DFT results

## 3C-SiC, magnesium incorporated on the carbon sublattice (MgC), charge state +4, Mg relaxed off-center, resembling an interstitial–vacancy pair
HSE06 results
remark: from a small supercell, whose images affect the defect strongly
distance from Mg to C (the 3 nearest C among the neighbors of Mg and of its starting site): 2.13 Å
stretching force constant between Mg and C (the 3 nearest C among the neighbors of Mg and of its starting site): 5.2 eV/Å²
distance from Mg to Si (the 3 nearest Si among the neighbors of Mg and of its starting site): 2.37 Å
stretching force constant between Mg and Si (the 3 nearest Si among the neighbors of Mg and of its starting site): 9.0 eV/Å²
distance from Mg to Si (the 4th nearest Si among the neighbors of Mg and of its starting site): 3.25 Å
stretching force constant between Mg and Si (the 4th nearest Si among the neighbors of Mg and of its starting site): 0.2 eV/Å²